First-principles data

When rhombohedral GaAl₃S₆ (gallium aluminum sulfide) (space group R-3, rhombohedral) is calculated with vdW-DF-cx, the m_h* (harmonic average over directions) is 0.702 mₑ.
When BaCr2O5 (space group C2/m) is calculated with r²SCAN, the largest local magnetic moment (spin contribution) is 2.760 μ_B.
We ran r²SCAN on tetragonal Ag (space group I4/mmm, tetragonal) (remark: doubtful: it includes the strain energy of another functional's geometry) and found that its energy relative to the face-centred cubic (fcc) structure is 26.68 meV per atom.
We ran LDA on rhombohedral LaYAl₂O₆ (lanthanum yttrium aluminum oxide) (space group R32, rhombohedral) (-2.4% biaxial (0001) strain at constant perpendicular cell length) and found that its calculated band gap is 4.44 eV.